Crystal & Symmetry & Case & Method & Density of states within about 0.4 eV of the Fermi level [states/eV per atom] \\
\hline
BiAlLa$_6$ & P4/mmm & In$_{Al}$ defect, 1 out of 4 & optPBE-vdW & 1.302 \\
Ta$_{2}$WB$_{6}$ & R$\bar{3}$m, rhombohedral & - & LDA (VWN) & 0.355 \\
Mg$_{2}$LaZn$_{3}$ & P6/mmm, hexagonal & Ni dopant on a Zn site (Ni$_{Zn}$), 1 in 18 & DFT (LDA) & 0.494 \\
MnAl$_{5}$ & P2$_{1}$/m, monoclinic & Sn dopant on an Al site (Sn$_{Al}$) (site 4 of 4), 1 in 30 & DFT (LDA) & 0.525 \\